Task: estimate the HSE06 result for N on P's site next to Si on Ga's site in zinc-blende GaP [F-43m] (charge 0, spin 1/2, about Cs symmetry, nucleus: P with 4 Ga at 2.36 to 2.38 Å, 6.13 Å from the atom with the most spin, mean of 2 alike) (remark: probably depends on the cell's size; the isotropic part lacks core polarization).
Answer: isotropic ³¹P hyperfine coupling a 81.9 MHz and axial ³¹P hyperfine coupling b (A∥ = a + 2b) 2.60 MHz